First-principles data

[HSE06 on r2SCAN geometries] amorphous In-Zn oxide (In:Zn = 1:2), O atom (neighbours Zn at 1.91 Å (which has 4 O), Zn at 2.00 Å (4 O), In at 2.15 Å (5 O), In at 2.27 Å (4 O); 2.49 Å from the defect) at an O vacancy holding one H (charge 0; as H on metal; the missing O was bonded to 1 In and 3 Zn; nearest metals In at 1.9 Å, Zn at 1.9 Å, In at 2.4 Å, In at 2.6 Å and Zn at 3.2 Å) (remark: a learned potential made the glass; it may ionize in a larger cell; this form is never the stable one in HSE06): s-like net spin within the atom's PAW radius = 0.008 electrons, spin-up minus spin-down p occupancy of the atom's PAW sphere = 0.070 electrons
[r²SCAN] amorphous In-Ga oxide (In:Ga = 1:5), Ga atom (neighbours O at 1.78, 1.81 and 1.81 Å; H at 1.88 Å; nearest metal In at 3.06 Å; 1.88 Å from the defect) at an O vacancy holding two H (charge +1; as H2; the missing O was bonded to 1 In and 2 Ga; nearest metals Ga at 1.9 Å, Ga at 2.2 Å, In at 2.4 Å, Ga at 3.3 Å and Ga at 3.6 Å) (remark: a learned potential made the glass; this form is never the stable one in HSE06): s-like net spin within the atom's PAW radius = 0.011 electrons, spin-up minus spin-down p occupancy of the atom's PAW sphere = 0.027 electrons, on-site d spin population (PAW sphere) = 0.014 electrons
[LAK on r2SCAN geometries] amorphous In-Zn oxide (In:Zn = 1:5), In atom (neighbours O at 2.09, 2.10, 2.13, 2.15 and 2.32 Å; nearest metal Zn at 2.90 Å; 4.39 Å from the defect) at interstitial H (charge 0; as H on metal; nearest metals Zn at 1.7 Å, Zn at 2.2 Å, Zn at 2.6 Å, In at 2.6 Å and Zn at 2.6 Å) (remark: a learned potential made the glass; this form is never the stable one in HSE06): s-like net spin within the atom's PAW radius = 0.002 electrons, spin-up minus spin-down p occupancy of the atom's PAW sphere = 0.003 electrons, on-site d spin population (PAW sphere) = 0.001 electrons
[r²SCAN] amorphous In-Ga oxide (In:Ga = 3:1), Ga atom (neighbours O at 1.82, 1.84 and 1.84 Å; nearest metal Ga at 2.90 Å; 1.74 Å from the defect) with the most spin in its sphere at an O vacancy (charge +1; the missing O was bonded to 1 In and 2 Ga; nearest metals Ga at 1.7 Å, In at 2.1 Å, Ga at 2.1 Å, Ga at 3.2 Å and In at 3.2 Å) (remark: a learned potential made the glass; this form is never the stable one in HSE06): s-like net spin within the atom's PAW radius = 0.075 electrons, spin-up minus spin-down p occupancy of the atom's PAW sphere = 0.099 electrons, on-site d spin population (PAW sphere) = 0.010 electrons
[r²SCAN] amorphous oxide with a metal composition of In:Ga:Zn = 2:1:1, Zn atom (neighbours O at 1.93, 1.96, 2.02 and 2.19 Å; nearest metal In at 2.96 Å; 2.16 Å from the defect) at an O vacancy (charge +1; the missing O was bonded to 3 In and 1 Zn; nearest metals In at 2.1 Å, Zn at 2.2 Å, In at 2.2 Å, In at 2.6 Å and Ga at 3.3 Å) (remark: a learned potential made the glass; it may ionize in a larger cell; this form is never the stable one in HSE06): s-like net spin within the atom's PAW radius = 0.009 electrons, spin-up minus spin-down p occupancy of the atom's PAW sphere = 0.004 electrons, on-site d spin population (PAW sphere) = 0.004 electrons
[HSE06 on r2SCAN geometries] amorphous oxide with a metal composition of In:Ga:Zn = 1:3:2, O atom (neighbours Ga at 1.85 Å (which has 4 O), Ga at 1.96 Å (5 O), In at 2.17 Å (4 O); 3.23 Å from the defect) at an O vacancy (charge +1; the missing O was bonded to 2 In and 2 Zn; nearest metals In at 2.0 Å, Zn at 2.1 Å, Zn at 2.3 Å, In at 2.8 Å and Zn at 3.2 Å) (remark: a learned potential made the glass; this form is never the stable one in HSE06): s-like net spin within the atom's PAW radius = 0.008 electrons, spin-up minus spin-down p occupancy of the atom's PAW sphere = 0.083 electrons
[r²SCAN] amorphous oxide with a metal composition of In:Ga:Zn = 1:2:1, O atom (neighbours Ga at 1.85 Å (which has 4 O), Zn at 1.94 Å (4 O), In at 2.21 Å (6 O); H at 2.11 Å; 2.11 Å from the defect) at interstitial H (charge 0; as H on metal; nearest metals Zn at 1.8 Å, Ga at 2.2 Å, In at 3.2 Å, In at 3.3 Å and Ga at 3.3 Å) (remark: a learned potential made the glass; the structure isn't a minimum in HSE06; this form is never the stable one in HSE06): s-like net spin within the atom's PAW radius = 0.010 electrons, spin-up minus spin-down p occupancy of the atom's PAW sphere = 0.179 electrons
[HSE06 on r2SCAN geometries] amorphous Ga-Zn oxide (Ga:Zn = 1:1), Ga atom (neighbours O at 1.83, 1.88, 1.94 and 2.08 Å; nearest metal Ga at 2.72 Å; 1.84 Å from the defect) at an O vacancy (charge +1; the missing O was bonded to 2 Ga and 1 Zn; nearest metals Ga at 1.6 Å, Ga at 1.8 Å, Zn at 2.5 Å, Ga at 3.0 Å and Zn at 3.3 Å) (remark: a learned potential made the glass; this form is never the stable one in HSE06): s-like net spin within the atom's PAW radius = 0.022 electrons, spin-up minus spin-down p occupancy of the atom's PAW sphere = 0.046 electrons, on-site d spin population (PAW sphere) = 0.018 electrons